Computed values

formula & symmetry & system & functional & remark & m$_{e}$* [m0] \\
\hline
Sr$_{4}$O$_{3}$F$_{2}$ & C2/m & - & DFT-PBEsol & - & 0.47 \\
NaSnF$_{2}$Br & P2$_{1}$/m & - & DFT-PBEsol & doubtful & 0.64 \\
AlPSiS & P3m1 & 2D sheet, number of layers: 1 & PBEsol+D3(BJ) & - & 0.76 \\
InGa$_{2}$Te$_{2}$Se & Cm & - & optB88-vdW & - & 0.20 \\
Rb$_{2}$CdPb & Cmcm & - & DFT-r2SCAN & doubtful: the gap is so narrow that the bands may be inverted & 0.64 \\
Ca4Bi4O8I3Br & Cm & - & TASK & - & 0.69 \\
ordered Na$_{0.5}$Li$_{0.5}$TaS$_{2}$ & P-3m1 & - & LDA (VWN) & - & 0.52 \\
Hf$_{2}$TiSnS$_{8}$ & C2/m & - & HISS & - & 0.54 \\
ordered AgCd$_{0.5}$Hg$_{1.5}$AlS$_{4}$ & C2 & - & DFT-PBEsol & - & 0.11 \\
orthorhombic Ca2HFBrCl & #24 & - & HSE06+D3(BJ) & - & 0.54 \\
ordered Cd$_{0.75}$Hg$_{0.25}$S & Amm2 & - & MS2 & - & 0.10 \\
Ag$_{2}$Cr$_{2}$SiS$_{6}$ & C2/m & - & MS1 & not the ground state & 0.54 \\
ordered K$_{0.5}$Rb$_{0.5}$AgO$_{2}$ & Amm2 & - & SCAN & - & 1.26 \\
GaBN$_{2}$ & Amm2 & - & rev-vdW-DF2 & - & 0.56 \\
ordered GaSe$_{0.5}$S$_{0.5}$ & P2/m & - & HSE06+D3(BJ) & - & 0.21 \\
Ga$_{7}$BIn$_{4}$P$_{8}$As$_{4}$ & Fmm2 & - & DFT-r2SCAN & - & 0.15 \\
IrAsTe & Pmn2$_{1}$ & - & DFT-r2SCAN & doubtful: the gap is so narrow that the bands may be inverted & 0.39 \\
CdAt$_{2}$ & R-3m & - & LAK & - & 0.14 \\
MgSnZn$_{2}$O$_{4}$ & Cm & - & HSE12 & - & 0.60 \\
ordered Mg$_{0.8}$Zn$_{0.2}$S$_{0.2}$Te$_{0.2}$Se$_{0.6}$ & P1 & - & DFT-PBEsol & - & 0.17 \\
ordered Mg$_{0.5}$Cd$_{0.5}$HfTiO$_{5}$ & Cm & - & DFT-PBEsol & doubtful & 4.41 \\
CsRbCaH$_{4}$ & Cmcm & - & DFT-PBEsol & - & 0.73 \\
Sr$_{5}$N$_{2}$Se$_{2}$ & C2/m & - & DFT-PBEsol & - & 0.24 \\
LaCrCl$_{5}$F & I4mm & - & PBEsol+U & doubtful & 0.97 \\
ScSbSeTe$_{2}$ & C2/m & - & r2SCAN+D3(BJ)+SOC & - & 0.56 \\
Ca$_{3}$TaN$_{3}$ & Cmcm & - & DFT-r2SCAN & - & 0.41 \\
Al$_{2}$Se$_{5}$ & C2/m & 2D sheet, 4 layers thick & HSE06+D3 & - & 0.25 \\
Al2Ga2PAs2Sb & P1 & - & mTASK & doubtful & 0.33 \\
CaMg$_{2}$CdTe$_{3}$Se & Immm & - & rMS-RPBEl & - & 0.25 \\
Tl2ZnSnSe4 & I-42m & - & r2SCAN+SOC & - & 0.41 \\
BeZn$_{4}$S$_{5}$ & R3m & - & GAM & - & 0.24 \\
orthorhombic Ca1 H4 Pt1 & Immm, no. 71 & - & DFT-PBEsol & - & 0.22 \\